formula & space group & method & RPA interlayer binding energy [meV Å⁻²] \\
\hline
BaPbI$_4$ & #12 & the RPA on parting layers (on PBEsol's orbitals, with r²SCAN+rVV10's spacing and relaxation) & 8.2 \\
Li$_2$HfI$_6$ & #148 & the RPA on parting layers (on PBEsol's orbitals, with r²SCAN+D4's spacing and relaxation) & 10.0 \\
Tl$_2$SrO$_2$ & #166 & the RPA on parting layers (on PBEsol's orbitals, with r²SCAN+rVV10's spacing and relaxation) & 18.2 \\